Calculations on AgZn₂BO₄ (#121) with SevenNet-0 (machine-learned potential) yield an elastic constant C44 of 55.63 GPa, a Poisson's ratio (Voigt–Reuss–Hill average) of 0.361, an isotropic aggregate VP of 5.777 km/s, a S-wave velocity of the polycrystalline material of 2.697 km/s and an elastic Debye temperature θD of 408.2 K.
Calculations on Ti₂PdAl₃ (#166) with EAM (force field) (remark: doubtful: it relaxed to a cell whose proportions differ from the given one's by over 8%) yield an elastic constant C44 of 30.06 GPa, a Poisson's ratio (Voigt–Reuss–Hill average) of 0.318, an isotropic aggregate VP of 4.829 km/s, a S-wave velocity of the polycrystalline material of 2.496 km/s and an elastic Debye temperature θD of 323.3 K.
With PET-OMat-S (machine-learned potential), we obtain for Zn₇S₃SeTe₃ (#160) an elastic constant C44 of 21.91 GPa, a Poisson's ratio (Voigt–Reuss–Hill average) of 0.291, an isotropic aggregate VP of 4.190 km/s, a S-wave velocity of the polycrystalline material of 2.276 km/s and an elastic Debye temperature θD of 260.0 K.
With SevenNet-l3i5 (machine-learned potential), we obtain for SrAuIn₂Ge (#107) an elastic constant C44 of 6.09 GPa, a Poisson's ratio (Voigt–Reuss–Hill average) of 0.423, an isotropic aggregate VP of 2.842 km/s, a S-wave velocity of the polycrystalline material of 1.040 km/s and an elastic Debye temperature θD of 119.5 K.
Calculations on HgZn₅Te₆ (#156) with Stillinger-Weber (force field) yield an elastic constant C44 of 16.56 GPa, a Poisson's ratio (Voigt–Reuss–Hill average) of 0.332, an isotropic aggregate VP of 3.498 km/s, a S-wave velocity of the polycrystalline material of 1.755 km/s and an elastic Debye temperature θD of 190.3 K.
Calculations on HfPdCuSn (F-43m) with HSE12s yield an elastic constant C44 of 69.75 GPa and a Poisson's ratio (Voigt–Reuss–Hill average) of 0.378.
Calculations on Ti₅Re₃ (#123) with PET-MAD-S 1.6 (machine-learned potential) yield an elastic constant C44 of 55.98 GPa, a Poisson's ratio (Voigt–Reuss–Hill average) of 0.323, an isotropic aggregate VP of 4.681 km/s, a S-wave velocity of the polycrystalline material of 2.396 km/s and an elastic Debye temperature θD of 319.2 K.
With MACE-MPA-0 (machine-learned potential), we obtain for Ba₃In₄O₉ (#148) an elastic constant C44 of 29.70 GPa, a Poisson's ratio (Voigt–Reuss–Hill average) of 0.307, an isotropic aggregate VP of 5.008 km/s, a S-wave velocity of the polycrystalline material of 2.641 km/s and an elastic Debye temperature θD of 348.2 K.